{"formula": "niobium nitride", "sg": "P-6m2, no. 187", "case": "Mn_i", "xc": "PBEsol on r2SCAN geometries", "remark": "not checked against measurements", "E_sol(Mn) vs. bulk Mn [eV]": 6.74}
{"formula": "Pt_i in amorphous Ta2N", "case": "relaxed from the largest voids, mean over sites", "xc": "PBEsol on r2SCAN geometries", "remark": "not checked against measurements; a learned potential made the glass; an estimate, as the glass settled further at some sites", "incorporation energy with respect to bulk Pt [eV]": -0.83}
{"formula": "tantalum nitride", "sg": "P-6m2, no. 187", "case": "P bound to the N vacancy, P next to 6 Ta and 8 N, including the vacancy's formation, P taken from PH3 with release of H2, removed N referred to the pure element", "xc": "PBEsol on rescaled r2SCAN geometries", "remark": "not checked against measurements", "E_sol (no ZPE) [eV]": 3.24, "energy of solution corrected for zero-point vibrations using r2SCAN frequencies [eV]": 3.10}